Simulation summary

- SrAg8In3 (space group R3m): r2SCAN meta-GGA unscreened plasma energy of the conduction electrons 4.80 eV, smallest principal value of unscreened ħω_p 4.32 eV, first (lowest) plasmon energy 9.39 eV, plasmonic figure of merit −ε′/ε″ at 633 nm 0.99, solar absorptance αs (opaque) 24 %, daylight transmittance of a 10 nm film 27 %
- Ta7In (space group Cmmm): r2SCAN meta-GGA unscreened plasma energy of the conduction electrons 4.26 eV, smallest principal value of unscreened ħω_p 3.49 eV, first (lowest) plasmon energy 20.92 eV, plasmonic figure of merit −ε′/ε″ at 633 nm 0.10, solar absorptance αs (opaque) 39 %, daylight transmittance of a 10 nm film 21 %
- MgPtAl3 (space group P2_1/m): r2SCAN meta-GGA unscreened plasma energy of the conduction electrons 5.53 eV, smallest principal value of unscreened ħω_p 4.68 eV, first (lowest) plasmon energy 16.74 eV, plasmonic figure of merit −ε′/ε″ at 633 nm 0.50, solar absorptance αs (opaque) 32 %, daylight transmittance of a 10 nm film 20 %
- SrAg9Bi2 (space group R-3m): r2SCAN meta-GGA unscreened plasma energy of the conduction electrons 4.15 eV, smallest principal value of unscreened ħω_p 3.68 eV, first (lowest) plasmon energy 8.88 eV, plasmonic figure of merit −ε′/ε″ at 633 nm 0.77, solar absorptance αs (opaque) 34 %, daylight transmittance of a 10 nm film 30 %
- Ag12TeO7 (space group R-3): r2SCAN meta-GGA unscreened plasma energy of the conduction electrons 2.05 eV, solar absorptance αs (opaque) 68 %, daylight transmittance of a 10 nm film 52 %, width of the photon-energy range with hyperbolic dispersion 0.00 eV, average imaginary part of the interband relative permittivity (800–2500 nm) 10
- LaNiGa2 (space group R-3m): r2SCAN meta-GGA unscreened plasma energy of the conduction electrons 4.22 eV, smallest principal value of unscreened ħω_p 2.67 eV, first (lowest) plasmon energy 13.30 eV, plasmonic figure of merit −ε′/ε″ at 633 nm 0.09, solar absorptance αs (opaque) 43 %, daylight transmittance of a 10 nm film 36 %
- Sc2RuZnC (space group P4/mmm): r2SCAN meta-GGA unscreened plasma energy of the conduction electrons 3.46 eV, smallest principal value of unscreened ħω_p 3.39 eV, first (lowest) plasmon energy 15.12 eV, solar absorptance αs (opaque) 47 %, daylight transmittance of a 10 nm film 25 %, width of the photon-energy range with hyperbolic dispersion 0.02 eV
- Mg2RhAu (space group P4/mmm): r2SCAN meta-GGA unscreened plasma energy of the conduction electrons 5.40 eV, smallest principal value of unscreened ħω_p 5.29 eV, first (lowest) plasmon energy 14.08 eV, plasmonic figure of merit −ε′/ε″ at 633 nm 1.1, solar absorptance αs (opaque) 31 %, daylight transmittance of a 10 nm film 32 %
- La2CuZn (space group Fm-3m): r2SCAN meta-GGA unscreened plasma energy of the conduction electrons 4.74 eV, first (lowest) plasmon energy 11.62 eV, plasmonic figure of merit −ε′/ε″ at 633 nm 0.11, solar absorptance αs (opaque) 39 %, daylight transmittance of a 10 nm film 25 %, average imaginary part of the interband relative permittivity (800–2500 nm) 26
- IrZn2 (space group Pnma): r2SCAN meta-GGA unscreened plasma energy of the conduction electrons 4.65 eV, smallest principal value of unscreened ħω_p 3.55 eV, first (lowest) plasmon energy 17.59 eV, solar absorptance αs (opaque) 45 %, daylight transmittance of a 10 nm film 22 %, width of the photon-energy range with hyperbolic dispersion 0.00 eV
- Pd3Pt2Sb (space group Cmmm): r2SCAN meta-GGA unscreened plasma energy of the conduction electrons 4.65 eV, smallest principal value of unscreened ħω_p 4.33 eV, first (lowest) plasmon energy 22.11 eV, plasmonic figure of merit −ε′/ε″ at 633 nm 0.37, solar absorptance αs (opaque) 35 %, daylight transmittance of a 10 nm film 21 %
- Ag3Zn (space group Pmmn): r2SCAN meta-GGA unscreened plasma energy of the conduction electrons 8.46 eV, smallest principal value of unscreened ħω_p 7.87 eV, plasmonic figure of merit −ε′/ε″ at 633 nm 5.0, solar absorptance αs (opaque) 11 %, daylight transmittance of a 10 nm film 43 %, width of the photon-energy range with hyperbolic dispersion 0.00 eV